Simulation summary

When monoclinic Al4GeO8 (C2/m) is calculated with PBE, the mean distance between the Al site and its first-shell neighbors is 1.877 Å.

We ran PBEsol on trigonal Al3N2P (P3m1) (lattice parameters set to Ga3N2P values) (remark: doubtful: the result may have an error that comes from the set-up or the analysis) and found that its mean distance between the Al site and its first-shell neighbors is 2.058 Å.